InAl5Sb6 in P3m1 / hybrid DFT (HSE06) / E_form: -0.3 eV atom⁻¹
Sn2PtS2Se4 in P3m1 / hybrid DFT (HSE06) (remark: doubtful: it includes the strain energy of another functional's geometry) / E_form: -0.3 eV atom⁻¹
LuSbI6 in C2 / MACE-MPA-0+D3(BJ) (machine-learned potential) / E_form: -1.2 eV atom⁻¹
Pt3STe3Se2 in R3 / DFT (r2SCAN) (remark: doubtful: it includes the strain energy of another functional's geometry) / E_form: -0.4 eV atom⁻¹
Na2LiVS2Se2 in P2 / DFT-PBEsol / E_form: -0.9 eV atom⁻¹
ZrTiSi in P4/nmm / PET-OMat-S (machine-learned potential) / E_form: -0.8 eV atom⁻¹
VRh in Cmmm / hybrid DFT (HSE06) (remark: doubtful: it includes the strain energy of another functional's geometry) / E_form: -0.6 eV atom⁻¹
ordered YTiSn0.75Ge0.25 in I4mm / DFT (r2SCAN) (remark: doubtful) / E_form: -0.7 eV atom⁻¹
La3CdAl3Ge2 in P-62m / DFT-PBEsol / E_form: -0.6 eV atom⁻¹
SrRhNiGa2 in I-4m2 / TM / E_form: -0.5 eV atom⁻¹
LaLuCu2O2Te2 in P4mm / vdW-DF-cx (remark: doubtful: it includes the strain energy of another functional's geometry) / E_form: -1.9 eV atom⁻¹
Ti5Ru in P4/mmm / DFT (r2SCAN) / E_form: -0.2 eV atom⁻¹
MgCd2S2Se in I-4m2 / r2SCAN+D3(BJ) (remark: doubtful: it includes the strain energy of another functional's geometry) / E_form: -1.1 eV atom⁻¹
Sc3In2GaN6 in P3m1 / DFT (r2SCAN) / E_form: -1.1 eV atom⁻¹
TiAgZnCd in P4mm / optB86b-vdW / E_form: -0.1 eV atom⁻¹
Zr5TaAu2 in P-4m2 / hybrid DFT (HSE06) / E_form: -0.3 eV atom⁻¹
ordered SnS1.75Se0.25 in Cm / r2SCAN+D3(BJ) / E_form: -0.6 eV atom⁻¹
BiYO3 in R-3 / rVV10 / E_form: -2.5 eV atom⁻¹
Mg2InPN4 in Pmn21 / MACE-MPA-0 (machine-learned potential) / E_form: -0.7 eV atom⁻¹
Be2Zn3Se4Te in Imm2 / DFT-PBEsol / E_form: -0.6 eV atom⁻¹
LiMgBO3 (lithium magnesium borate) in P-1 / optPBE-vdW (remark: doubtful: it includes the strain energy of another functional's geometry) / E_form: -2.7 eV atom⁻¹
Ba2ZnO3 in Immm / SevenNet-0 (machine-learned potential) / E_form: -2.0 eV atom⁻¹
YScCSe in P63mc / PET-MAD-S 1.6 (machine-learned potential) / E_form: -1.4 eV atom⁻¹
BaNi2Cu3 in P6/mmm / PET-OMat-S (machine-learned potential) / E_form: 0.0 eV atom⁻¹